Within PBEsol, a neutral N-site vacancy (V_N) (site 1 of 2) in trigonal Ga6N2P3As [P3m1] (cell size N_atoms = 36) (remark: doubtful) is found to have a total spin magnetic moment of the cell of 0.373 μ_B and a largest on-site spin moment of 0.029 μ_B.
Within PBEsol, Sr substituting for K in KCa2O6I [R3] (1 in 4) (remark: doubtful) is found to have a total spin magnetic moment of the cell of 0.387 μ_B and a largest on-site spin moment of 0.018 μ_B.
Within r2SCAN, Bi substituting for S (Bi_S) (site 1 of 4) in monoclinic CdHgSSe [Cm] (1/8 substitution) (remark: doubtful) is found to have a total spin magnetic moment of the cell of 0.222 μ_B and a largest on-site spin moment of 0.060 μ_B.
Within r2SCAN+D4, a neutral Mg-site vacancy (V_Mg) in rhombohedral MgCd3S2Se2 [R3m] (cell size N_atoms = 32) (remark: doubtful: the moment doesn't fit the electron count, so bands are partly filled on this k-mesh) is found to have a total spin magnetic moment of the cell of 1.556 μ_B and a largest on-site spin moment of 0.327 μ_B.
Bi substituting for Te (Bi_Te) (site 7 of 8) in monoclinic MgCd6HgTe8 [Pm] (1/16 substitution) was studied in PBEsol (remark: doubtful: the moment doesn't fit the electron count, so bands are partly filled on this k-mesh), where its total spin magnetic moment of the cell equals 0.556 μ_B and its largest on-site spin moment equals 0.135 μ_B.
Within LDA, Sb substituting for Se (Sb_Se) (site 3 of 7) in trigonal InGa7TeSe7 [P3m1] (1/21 substitution) (remark: doubtful: the moment doesn't fit the electron count, so bands are partly filled on this k-mesh) is found to have a total spin magnetic moment of the cell of 0.553 μ_B and a largest on-site spin moment of 0.178 μ_B.
Within LDA, Bi substituting for Te (Bi_Te) in orthorhombic SnTeS4 [Pmn21] (1/4 substitution) (remark: doubtful: the moment doesn't fit the electron count, so bands are partly filled on this k-mesh) is found to have a total spin magnetic moment of the cell of 0.547 μ_B and a largest on-site spin moment of 0.093 μ_B.
A neutral Ni-site vacancy (V_Ni) (site 3 of 3) in monoclinic Ni5O8 [C2/m] (cell size N_atoms = 26) was studied in r2SCAN (remark: not the ground state; doubtful: two programs disagree under PBEsol), where its total spin magnetic moment of the cell equals 4 μ_B.
Within r2SCAN, a neutral Mg vacancy in Mg2GeO4 [Fddd] (28-atom cell) is found to have a total spin magnetic moment of the cell of 2 μ_B and a largest on-site spin moment of 0.295 μ_B.
Ge substituting for B (site 1 of 6) in B8N3P4As [Pmm2] (1 in 32) was studied in r2SCAN+rVV10, where its total spin magnetic moment of the cell equals 1 μ_B and its largest on-site spin moment equals 0.169 μ_B.
Within mBEEF, Ag substituting for Sc (Ag_Sc) in wolframite-type scandium orthotantalate [P2/c] (12.5% Ag-doped) is found to have a total spin magnetic moment of the cell of 2 μ_B and a largest on-site spin moment of 0.807 μ_B.
Within r2SCAN, vanadium substituting for Ti in rhombohedral Cr2TiTa2C5 [R3m] (1/4 substitution) (remark: not the ground state; doubtful: two programs disagree under PBEsol) is found to have a total spin magnetic moment of the cell of 18.58 μ_B.